{"formula": "polar orthorhombic (Pca21) ZrO2 with Sn on 6.25% of the cation sites", "case": "(111) film at +2% biaxial strain, one quasi-random Zr30Sn2O64 cell", "xc": "r2SCAN+rVV10", "mass density [g/cm³]": 5.977, "effective polar-mode frequency [cm⁻¹]": 284}
{"formula": "HfO₂:Ba,W (3.12 and 3.12 cat%, respectively) in the monoclinic P21/c phase", "case": "fully relaxed, single Hf₃₀BaWO₆₄ SQS", "xc": "r2SCAN+rVV10", "mass density [g/cm³]": 10.073, "effective polar-mode frequency [cm⁻¹]": 331}
{"formula": "BiF₅ as a crystalline solid", "case": "chain structure, space group I4/m, 1 formula unit per primitive cell", "xc": "rev-vdW-DF2", "remark": "the crystal's bond lengths may be wrong, to judge by measurements", "ρ [g/cm³]": 5.462, "lattice constant a [Å]": 6.533, "lattice constant c [Å]": 4.331, "lowest optical phonon frequency at Γ [cm⁻¹]": 102}
{"formula": "structurally amorphous Mo₆₀N₁₅O₂₅", "case": "melt-quench model", "xc": "DFT-PBEsol", "remark": "a learned potential made the glass", "mass density [g/cm³]": 8.44}
{"formula": "Mo", "sg": "Im-3m", "case": "randomly placed I atoms on Mo sites, 6.0 per 100 lattice sites", "xc": "DFT-PBEsol", "ρ [g/cm³]": 10.5, "relative volume difference from the pristine crystal with the same number of sites (uncertain by 0.5 percentage points or more) [%]": 2.1}